amorphous InGaZnO4 quenched at 270 K/ps, In atom (with a share of the trapped electrons; neighbours O at 2.07, 2.09 and 2.21 Å; nearest metal Zn at 2.63 Å; 1.83 Å from the defect) at an O vacancy holding one H (charge -1; as H on metal; the missing O was bonded to 2 In, 1 Ga and 1 Zn; nearest metals Zn at 1.8 Å, In at 1.8 Å, Ga at 1.9 Å, In at 2.7 Å and Ga at 3.3 Å) by LAK ΔSCF on r²SCAN geometries (remark: not checked against measurements; a learned potential made the glass; it may ionize in a larger cell; metals trap two of the electrons, and in HSE06 such forms are almost never as stable as charge +1; includes a lasting rearrangement of the glass; without the cell's charged background, about 0.2 eV higher per unit of positive charge) => In 3d chemical shift in binding energy, referenced to the average of all In sites in the defect-free film -0.96 eV
silicon (space group Fd-3m) substitutionally doped with arsenic to 3.9×10²⁰ atoms/cm³ (0.781 atomic percent), without spin-orbit coupling, periodic arrangement of neutral dopant atoms, undoped bulk r2SCAN cell dimensions by HSE06 on r²SCAN geometries (remark: this method missed its lab check) => Fermi level with the valence band maximum set to zero 1.279 eV, m*_e,opt 0.337 m0, unscreened plasma energy ħω_p 1.26 eV
surface reaction MoF2_ads + H_ads → MoF_ads + HF_ads on Si-terminated tetragonal MoSi2(112) by rev-vdW-DF2 (remark: this method puts whole depositions too far uphill; the surface itself rearranges) => Δ_rE for separately adsorbed species -0.18 eV
hydroxylated monoclinic ZrO2(-111), with 4.5 bridging OH per nm², carrying the product of O-H* + RuO4 → O-RuO3(OH)*, reaction RuO3(OH)* + H2 → RuHO3* + H2O, 1.33 nm² surface unit cell, gas-phase pressure of 10 Pa by transition-state theory on r²SCAN+rVV10 (remark: not checked against measurements; with estimated vibrations) => lg(r_net / s⁻¹) per site, competing pathways excluded, T = 150 °C -10.8, lg(r_net / s⁻¹) per site, competing pathways excluded, T = 250 °C -8.2, lg(r_net / s⁻¹) per site, competing pathways excluded, T = 350 °C -6.4, lg(r_net / s⁻¹) per site, competing pathways excluded, T = 450 °C -5.1
the transition state in the aqueous cleavage of the W-O bond of WO2(OH)-OWO2OH (a cluster model of WO3) by OH⁻, 1 further explicit water, etchant at 1 mol/L, hydrolysis; at this point: W-O breaks by ωB97M-V/SMD//B3LYP-D4 => W-O WBO (bond to leaving group) 0.06, IAO charge on the central W atom 2.13 e, intrinsic atomic orbital (IAO) charge of the departing oxygen -0.84 e
gas-phase negative ion formation via e⁻ + SiH2FBr → SiHFBr⁻ + H by PBE0-D3(BJ)//ωB97X-D3(BJ) (remark: not checked against measurements) => thermodynamic energy threshold E_thr at 0 K 1.63 eV
amorphous oxide with a metal composition of In:Ga:Zn = 2:1:2, O atom (neighbours Ga at 1.93 Å (which has 4 O), Zn at 1.98 Å (4 O), Zn at 1.99 Å (5 O), In at 2.17 Å (6 O); 2.52 Å from the defect) at an O vacancy (charge 0; the missing O was bonded to 1 In, 1 Ga and 2 Zn; nearest metals Zn at 1.5 Å, Ga at 1.7 Å, In at 1.9 Å, Zn at 2.6 Å and Zn at 3.6 Å) by LAK on r²SCAN geometries (remark: such values missed their lab check; a learned potential made the glass) => C_Q(¹⁷O) -0.63 MHz, asymmetry parameter of the nuclear quadrupole interaction 0.85
H2* dissociation to 2 H* on acac/Ru(0001) at 1.9 acac/nm², 1.59 nm² cell, acac: acetylacetonate by r²SCAN+rVV10//rev-vdW-DF2 (remark: the same calculation in rev-vdW-DF2 missed its lab check on clean surfaces' barriers; the clean surface's cell may differ in width) => ΔΔE_TS (covered − clean, each vs. gas phase) 0.30 eV